Simulation summary

cubic Heusler Mn<sub>3</sub>Ge [Fm-3m]; DFT-PBEsol (remark: doubtful); V/N: 11.4 Å³/atom
In<sub>2</sub>Ga<sub>3</sub>BAl<sub>2</sub>P<sub>8</sub> [Pm]; DFT-PBEsol; V/N: 20.2 Å³/atom
ZrHfSc<sub>3</sub>YO<sub>10</sub> [Cm]; SevenNet-0 (machine-learned potential); V/N: 14.4 Å³/atom
In3P2Sb [I-4m2], (100) surface, 8.6 Å film; DFT-HSE06; computed minimum direct band gap: 1.390 eV
CaAg [Cmcm], neutral Ca vacancy, 24-atom cell; DFT-PBEsol; mean density of states in a window of roughly ±0.4 eV centred on E<sub>F</sub>: 0.515 states/eV per atom
AsSbI<sub>6</sub> [R3], 2D slab, 1 monolayer; HSE06@PBE; electron affinity (EA): 3.69 eV
PdBi<sub>2</sub> [I4/mmm]; DFT-r2SCAN; mean density of states in a window of roughly ±0.2 eV centred on E<sub>F</sub>: 0.408 states/eV per atom; Fermi velocity averaged over the Fermi surface: 8.787 10⁵ m/s
ZrHfGe<sub>2</sub>O<sub>8</sub> [I-4], neutral Ge vacancy (site 2 of 2), supercell of 24 atoms; DFT-PBEsol; computed largest eigenvalue gap in the neighborhood of the Fermi level: 3.440 eV; computed HOMO-LUMO energy gap ΔE<sub>HL</sub>: 0.177 eV